Computed values

## B2S2Te, sheet, two layers, parallel, S over S
DFT (LDA) results
calculated band gap E_g: 0.00 eV

## Ge1 Si1 (Pmma), m/n superlattice, m = 1, n = 1
GFN1-xTB (tight binding) results
calculated band gap E_g: 0.00 eV
measured: Si0.5Ge0.5 (alloy, amorphous): optical gap 1.45 eV (film, hydrogenated a-Si,Ge:H, about 50 at.% Ge, glow discharge, Tauc plot)

## Hg1 Nb3 (Pm-3n)
DFT-PBE results
calculated band gap E_g: 0.00 eV

## AlBNAs (P3m1)
PBE0@PBE results
calculated band gap E_g: 1.72 eV